Calculated properties

According to DFT (r2SCAN), Hg3Cs2I8 in #8 has a formation energy of -0.83 eV per atom.

According to r²SCAN0, LiAlPO5H in #2 has a formation energy of -2.62 eV per atom.

At the LAK level, EuK2SiSe5 in #14 shows a formation energy of -1.22 eV per atom.

At the vdW-DF2 level, CaC2-type BaC2 shows a formation energy of -0.29 eV per atom. Experimentally, it has a formation enthalpy of -17.7 kcal/mol (298 K).